crystal, space group, system, functional, result
Ga2PAs, P3m1, +1.12% shear strain between [11-20] and [1-100], MACE-MPA-0+D3(BJ) (machine-learned potential), E_strain 0.305 meV per atom; shear stress τ 0.402 GPa
BaCaSr₄In₂O₂, I4/mmm, +3.38% shear strain between [001] and [100], MACE-MPA-0 (machine-learned potential), E_strain 3.368 meV per atom; shear stress τ 1.112 GPa
LiCuGa₂Se₃S, Cm, -, DFT-HSE06, average distance between Se and its 4 nearest neighbours 2.447 angstrom; average distance between S and its 4 nearest neighbours 2.329 angstrom
Ti₃N, P6₃22, -, DFT-PBEsol, atomic volume 13.5 Å3/atom